Calculated properties

1. RaTaO$_3$ [Pm$\bar{3}$m], (100) face: DFT-r2SCAN surface energy γ 1.26 J/m^2
2. Ba$_{16}$SrV$_7$I$_{48}$ [P$\bar{1}$], (100) face: r²SCAN+U+rVV10 surface energy γ 0.29 J/m^2